First-principles data

Within PBEsol, a lead atom occupying a cobalt lattice site (Pb_Co) in inverse Heusler Mn2CoGe (1 of 8 replaced) (remark: doubtful: the cells may be in different spin or electronic states, so their differences needn't come from the stated change) is found to have a DOS spin polarization near EF of 34.43 %, a total magnetic moment per cell of 23.07 Bohr magnetons and a maximum spin magnetic moment on a single atom of 2.776 Bohr magnetons.
The neutral oxygen interstitial (O_i) in ordered Sn0.5Ge0.25Si0.25 (Cm) (24-atom supercell, elemental reference states) was studied in PBEsol, where its ΔEf equals -2.3 eV.
Within LDA, a copper atom occupying a nickel lattice site (Cu_Ni) (6-fold site) in Ni2AgAl3 (P3m1) (1 of 8 replaced) (remark: doubtful: it includes the strain energy of another functional's geometry) is found to have a substitutional energy of 0.7 eV.
Within PBEsol, Ir4MgZnAl2 (I4/mmm) is found to have a ρ_calc of 13.93 g/cc, an average nearest-neighbor distance of 2.605 angstrom, a length of lattice vector a of 6.020 angstrom, a cell length c of 6.005 angstrom, an average nearest-neighbor distance around Zn (CN = 8) of 2.605 angstrom and an average nearest-neighbor distance around Mg (CN = 8) of 2.605 angstrom.
Rb2MnHgCl6 (R-3) was studied in MACE-MPA-0 (machine-learned potential) (remark: not the ground state), where its E_f equals -1.4 eV per atom.
A barium atom occupying a magnesium lattice site (Ba_Mg) in MgC2 (P42/mnm) (1 of 8 replaced) was studied in LDA (remark: doubtful: it includes the strain energy of another functional's geometry), where its substitutional energy equals 0.8 eV.
Se substituting for O in antiperovskite Ca3SnO (Pm-3m) (1 in 7) was studied in HSE12, where its theoretical widest DOS gap near the Fermi level EF equals 0.521 eV and its theoretical E_gap (HOMO-LUMO) equals 0.521 eV.
A barium atom occupying an yttrium lattice site (Ba_Y) in YCuO3 (Pnma) (1 of 8 replaced) was studied in DD-RSH-CAM, where its theoretical E_gap (HOMO-LUMO) equals 0.484 eV, its total magnetic moment per cell equals 1 Bohr magnetons and its maximum spin magnetic moment on a single atom equals 0.673 Bohr magnetons.
the HfTi2N2(100) surface (Immm) (9.3 Å slab) was studied in r2SCAN+D3(BJ)-ATM+SOC, where its average DOS within approximately ±0.2 eV of the Fermi level equals 0.592 states/eV per atom.
Within r2SCAN, Cs2Fe2TeI7 (P1) (dopants on mutually distant sites) (remark: not the ground state) is found to have a total magnetic moment per cell of 18 Bohr magnetons and a maximum spin magnetic moment on a single atom of 3.605 Bohr magnetons.
Within LDA, a neutral tantalum vacancy (V_Ta) in ordered Ta0.4Nb0.6Ru (P2/m) (30-atom supercell, elemental reference states) (remark: doubtful: it includes the strain energy of another functional's geometry) is found to have a ΔEf of 4.0 eV.
Within optPBE-vdW, a tin atom occupying an antimony lattice site (Sn_Sb) (site 6 of 7) in In2Al6AsSb7 (P3m1) (1 of 28 replaced) (remark: doubtful: the moment doesn't fit the electron count, so bands are partly filled on this k-mesh) is found to have a total magnetic moment per cell of 0.550 Bohr magnetons and a maximum spin magnetic moment on a single atom of 0.060 Bohr magnetons.
The (10-10) surface of FeNi2 (P-62m) (17.6 Å film) was studied in PBEsol, where its average nearest-neighbor distance equals 2.367 angstrom, its film thickness measured between the outermost atomic centers equals 15.73 angstrom and its minimum nearest-neighbour distance equals 2.335 angstrom.
SrVCoP2 (I-4m2) was studied in vdW-DF-cx, where its magnetization M equals 0.1 Bohr magnetons per atom.
Within r2SCAN, Ba3PbV2O8 (Amm2) is found to have an E_f of -2.7 eV per atom.
Within HSE06, Al substituting for Sc in ScNbO4 (C2/m) (1 in 6) is found to have a length of lattice vector a of 12.71 angstrom, a cell parameter along the b axis of 3.868 angstrom, a cell length c of 6.780 angstrom, an average nearest-neighbor distance at the 6-coordinate dopant site of 1.956 angstrom and a change in cell volume per atom of -2.387 %.